Compound	Symmetry	Case	Theory	Smallest ħω of the three localized H modes in a rigid host lattice [meV]	Second-lowest of the three local vibrational mode energies of H (host atoms fixed) [meV]	Energy of the highest of the three local vibrational modes of H in a frozen host lattice [meV]
TaN	P6̄m2	H at a vacancy trap on the Ta sublattice, H coordination: 2 Ta + 4 N	r2SCAN	120	190	234